Calculated properties

LDA run on rock-salt CaSe [Fm-3m, no. 225], +2.4% equibiaxial strain in (001) finished: energy relative to the unstrained cell = 11.67 meV/atom, mean in-plane stress, positive in tension = 2.971 GPa
LAK run on GaYN2 [P-4m2, no. 115] finished: lowest optical phonon at the zone centre (negative if imaginary) = 176.6 cm⁻¹